formula	space group	case	method	remark	result
Co2Hf3Ge4	C2/m	-	hybrid DFT (HSE06)	-	near-Fermi-level density of states (DOS, window half-width ≈ 0.2 eV) 0.350 states/eV per atom
PtPd2Te3Se3	P3m1	neutral tellurium-on-platinum antisite defect, 36 atoms per supercell, pure elements as reference	DFT (r2SCAN)	-	energy of formation 1.95 eV
AgIn	P2_1/m	(100) slab, 13.0 Å thick layer	HISS	-	workfunction 4.06 eV
epsilon-InSe	-	tin incorporated on the selenium sublattice (site 1 of 2), 1 of 16 replaced	vdW-DF2	doubtful: the moment doesn't fit the electron count, so bands are partly filled on this k-mesh	total spin magnetic moment of the cell 1.559 Bohr magnetons; largest on-site spin moment 0.261 Bohr magnetons
Cu2SnBr6	-	neutral Cu-on-Sn antisite in a sheet, 36-atom cell	r2SCAN+D3(BJ)	-	total spin magnetic moment of the cell 1.001 Bohr magnetons; largest on-site spin moment 0.523 Bohr magnetons
AlB2P2As	Cmc2_1	neutral phosphorus vacancy (next to 2 B), supercell of 72 atoms	DD-r2SCANH	-	total spin magnetic moment of the cell 1 Bohr magnetons; largest on-site spin moment 0.264 Bohr magnetons
GaAlAsSb	Pmm2	(100) slab, 10.5 Å thick layer	DFT-PBEsol	-	calculated minimum direct band gap 0.693 eV
RbMg4Sb3	P4/mmm	neutral antimony vacancy (8-fold site), supercell of 32 atoms	DFT-PBEsol	-	total spin magnetic moment of the cell 0.906 Bohr magnetons; largest on-site spin moment 0.012 Bohr magnetons
CrRh2	P6_3/mmc	(0001) slab, 6.4 Å thick layer	DFT-PBEsol	doubtful	workfunction 4.79 eV
YPt2Ga	-	(10-10) film, ca. 11 Å thick, in the ordered crystal's own setting, outermost Pt sites occupied by Au	hybrid DFT (HSE06)	-	near-Fermi-level density of states (DOS, window half-width ≈ 0.2 eV) 0.406 states/eV per atom
Ti2NbIn	P4/mmm	(110) slab, 9.4 Å thick layer	WC	-	near-Fermi-level density of states (DOS, window half-width ≈ 0.2 eV) 1.360 states/eV per atom
Ni3AuC	Pm-3m	gallium incorporated on the gold sublattice, 1 of 8 replaced	DFT-PBEsol	-	ΔE_sub -1.57 eV
ZrBrCl	P2_1/m	sheet, 1L nanosheet	DFT (LDA)	-	directionally averaged hole effective mass (harmonic mean) 0.864 m0
MgNi5	Cmmm	(010) slab, 10.7 Å thick layer	r2SCAN+rVV10	-	magnetization M 0.50 μB/atom
Ga5As4Sb	I-4m2	neutral arsenic vacancy (site 1 of 2), supercell of 30 atoms	hybrid DFT (HSE06)	-	calculated widest band gap in the vicinity of the Fermi level 0.329 eV; calculated E_LUMO − E_HOMO 0.000 eV
CsLuTe2	R-3m	-	PET-OMAD-S (machine-learned potential)	-	bulk modulus B 28 GPa